Calculated properties

Crystal  Symmetry  Case  Functional  Remark  Result
HgGa4P4Se  R3m  (11-20) surface, 3.9 Å film  HISS+SOC  -  calculated smallest valence-to-conduction band gap at the same k-point 2.616 eV
TaVO₅  Pnma  Ge dopant on an O site (site 3 of 4), 1 in every 20 substituted  DFT-r2SCAN  doubtful: differences from other cells or methods may come from unequal k-meshes, smearings or other settings  largest local spin magnetic moment μ_spin 1.410 μB